optB88-vdW//r2SCAN+rVV10 run on amorphous SiO2 with 4.1 OH/nm², tetrakis(dimethylamido)zirconium adsorbed on a full inhibitor layer of bis(dimethylamino)dimethylsilane (bound by SiMe2(NMe2)2 + H* → SiC4H12N* + C2H7N; 2.1 per nm²), slab cell with a surface area of 1.45 nm² (remark: not checked against measurements; one patch of a glass that a learned potential made; the slab has a lower form) finished: molecular adsorption energy (negative if bound) = -1.00 eV